FrK2Ag2AuBi2 (C2/m)
functional: TPSS
calculated band gap E_g: 0.9 eV

Fe₁₃GaIn₂ (Amm2)
functional: PET-OMat-S (machine-learned potential)
volume: 13 Å3/atom

ordered Sr₀.₅Ca₀.₅Te₂ (P4/nbm)
functional: mBJ
calculated largest gap near E_F: 0.594 eV
calculated HOMO-LUMO energy gap ΔE_HL: 0.594 eV

Ti4AgZn (P4/mmm)
functional: BEEF-vdW
N(E) within ~0.2 eV of E_F: 0.783 states/eV per atom

ordered Hf₀.₈Zr₀.₂C (110) (I4/m), 20.7 Å film
functional: DFT (r2SCAN)
mean nearest-neighbour (NN) spacing: 2.254 Å
film thickness (nucleus to nucleus): 19.63 Å
shortest interatomic contact: 2.086 Å

CoNi₂Pt₃ (100) (C2/m), 19.4 Å film
functional: MACE-MPA-0 (machine-learned potential)
surface formation energy: 1.6 J/m²

C₅Mo₂Si₃ (010) (Imm2), 7.6 Å film
functional: r2SCAN+SOC
remark: doubtful: it includes the strain energy of another functional's geometry
surface formation energy: 1.4 J/m²

ordered InP₀.₅As₀.₅ (110) (P4/mmm), 11.1 Å film
functional: DFT-PBEsol
calculated band gap E_g: 0.0 eV

AsCuFeO₆Sb (R3)
functional: CHGNet 0.3.0 (machine-learned potential)
volume: 12 Å3/atom

AgB₂CuF₁₀ (P4)
functional: DFT (r2SCAN)
spin polarisation near the Fermi level: -44.25 %

C₆Ti₅Zr (010) (C2/m), 4.6 Å film
functional: DFT (r2SCAN)
calculated band gap E_g: 0.0 eV

F₆MoNa (001) (Fm3̄m), 4.2 Å film
functional: r2SCAN+rVV10
conduction band minimum below the vacuum level: 5.2 eV

NiRu₃ (P6̄m2)
functional: hybrid DFT (HSE06)
N(E) within ~0.4 eV of E_F: 0.675 states/eV per atom

Ta2NbCo2Cu (I4/mmm)
functional: MACE-MPA-0 (machine-learned potential)
shear modulus (VRH average): 50.46 GPa
Young's modulus E in the Hill approximation: 138.2 GPa
largest normal-mode wavenumber at the simulation cell's Brillouin-zone center: 199.3 cm-1
excess enthalpy over a mechanical mixture of P4/mmm Ta₃Co₂Cu and P4/mmm Nb₃Co₂Cu: -14.16 meV/atom
ν_H: 0.369
speed of sound (longitudinal, polycrystalline): 4.472 km s⁻¹

Mo₃TaW (010) (Cm), 6.7 Å film
functional: DFT-PBEsol
N(E) within ~0.2 eV of E_F: 0.970 states/eV per atom

Ga₂Hf₂Ti (P4/mbm), Li_Ga, 1 in 12
functional: DFT (r2SCAN)
lattice constant a: 6.987 Å
c-axis length: 3.771 Å
average bond length at the dopant site (9 nearest neighbors): 2.781 Å
lattice volume change on a per-atom basis: 0.163 %